First-principles data

CoAsTe (space group No. 61) | r2SCAN meta-GGA | nearest-neighbour Co–As distance: 2.36 Å | nearest-neighbour Co–Te distance: 2.53 Å
Cr₅La₁₂C₁₅ (space group No. 189) | r2SCAN meta-GGA | distance between nearest carbon atoms: 1.34 Å | nearest-neighbour Cr–C distance: 1.81 Å | nearest-neighbour La–C distance: 2.57 Å
Gd3AlO (space group Pm-3m) | r2SCAN meta-GGA | nearest-neighbour Gd–O distance: 2.39 Å | nearest-neighbour Gd–Al distance: 3.38 Å
InPd₅Sc₂ (space group No. 55) | r2SCAN meta-GGA | nearest-neighbour Sc–Pd distance: 2.71 Å | nearest-neighbour Pd–In distance: 2.73 Å | distance between nearest palladium atoms: 2.81 Å